We ran Boltzmann equation in r2SCAN on orthorhombic zinc germanium nitride in Pna2_1 and found that its wave-like tunneling fraction of the lattice thermal conductivity at 300 K from the Boltzmann transport equation with r2SCAN is 0.32 %, its highest-to-lowest directional ratio of lattice thermal conductivity κl at 300 K obtained by solving the BTE with r2SCAN force constants is 1.07, its κ_lat along the lowest-conductivity axis (T = 300 K, BTE, r²SCAN) is 61.88 W m⁻¹ K⁻¹, its mean relative spectral width of the phonon modes at 300 K from Boltzmann transport theory at the r²SCAN level is 0.73 % and its avg. lattice thermal conductivity (LTC) at 300 K with the r2SCAN meta-GGA is 63.95 W m⁻¹ K⁻¹.
We ran Boltzmann equation in r2SCAN on Hf2(CN2)N2 in P-3m1 and found that its wave-like tunneling fraction of the lattice thermal conductivity at 300 K from the Boltzmann transport equation with r2SCAN is 5.75 %, its ratio of the largest to the smallest principal lattice thermal conductivity at 300 K calculated with r2SCAN is 1.24, its r2SCAN phonon thermal conductivity κph in the direction of poorest heat conduction at 300 K is 3.11 W m⁻¹ K⁻¹, its mean phonon Γ/ω (r2SCAN, 300 K) is 3.6 % and its Tr(κL)/3 at 300 K from DFT (r2SCAN) and the Boltzmann transport equation is 3.59 W m⁻¹ K⁻¹.
We ran Boltzmann equation in r2SCAN on CaBi2O6 in P-31m and found that its wave-like tunneling fraction of the lattice thermal conductivity at 300 K from the Boltzmann transport equation with r2SCAN is 3.04 %, its ratio of the largest to the smallest principal lattice thermal conductivity at 300 K calculated with r2SCAN is 2.21, its r2SCAN phonon thermal conductivity κph in the direction of poorest heat conduction at 300 K is 3.73 W m⁻¹ K⁻¹, its mean phonon Γ/ω (r2SCAN, 300 K) is 1.5 % and its Tr(κL)/3 at 300 K from DFT (r2SCAN) and the Boltzmann transport equation is 6.72 W m⁻¹ K⁻¹.
We ran Boltzmann equation in r2SCAN+rVV10 on AgIn2PSe2 in I-4m2 and found that its wave-like tunneling fraction of the lattice thermal conductivity at 300 K from the Boltzmann transport equation with r2SCAN is 8.41 %, its highest-to-lowest directional ratio of lattice thermal conductivity κl at 300 K obtained by solving the BTE with r2SCAN force constants is 2.71, its κ_lat along the lowest-conductivity axis (T = 300 K, BTE, r²SCAN) is 0.57 W m⁻¹ K⁻¹, its mean relative spectral width of the phonon modes at 300 K from Boltzmann transport theory at the r²SCAN level is 4.87 % and its Tr(κL)/3 at 300 K from DFT (r2SCAN) and the Boltzmann transport equation is 1.21 W m⁻¹ K⁻¹.
When monoclinic Al4GdNd3O12 in Pm is calculated with Boltzmann equation in r2SCAN, the wave-like tunneling fraction of the lattice thermal conductivity at 300 K from the Boltzmann transport equation with r2SCAN is 12.70 % and the mean phonon Γ/ω (r2SCAN, 300 K) is 2.2 %.
We ran Boltzmann equation in r2SCAN on orthorhombic CoCrSi in Pnma and found that its wave-like tunneling fraction of the lattice thermal conductivity at 300 K from the Boltzmann transport equation with r2SCAN is 0.82 % and its mean relative spectral width of the phonon modes at 300 K from Boltzmann transport theory at the r²SCAN level is 0.56 %.
When tetragonal AlCd2AgSe4 in I-42m is calculated with Boltzmann equation in r2SCAN, the wave-like tunneling fraction of the lattice thermal conductivity at 300 K from the Boltzmann transport equation with r2SCAN is 4.92 %, the highest-to-lowest directional ratio of lattice thermal conductivity κl at 300 K obtained by solving the BTE with r2SCAN force constants is 1.03, the κ_lat along the lowest-conductivity axis (T = 300 K, BTE, r²SCAN) is 1.90 W m⁻¹ K⁻¹, the mean relative spectral width of the phonon modes at 300 K from Boltzmann transport theory at the r²SCAN level is 3.46 % and the avg. lattice thermal conductivity (LTC) at 300 K with the r2SCAN meta-GGA is 1.92 W m⁻¹ K⁻¹.
We ran Boltzmann equation in r2SCAN on tetragonal HgMgS2 in P-4m2 and found that its wave-like tunneling fraction of the lattice thermal conductivity at 300 K from the Boltzmann transport equation with r2SCAN is 4.06 %, its ratio of the largest to the smallest principal lattice thermal conductivity at 300 K calculated with r2SCAN is 2.21, its r2SCAN phonon thermal conductivity κph in the direction of poorest heat conduction at 300 K is 1.39 W m⁻¹ K⁻¹, its mean phonon Γ/ω (r2SCAN, 300 K) is 4.1 % and its Tr(κL)/3 at 300 K from DFT (r2SCAN) and the Boltzmann transport equation is 2.51 W m⁻¹ K⁻¹.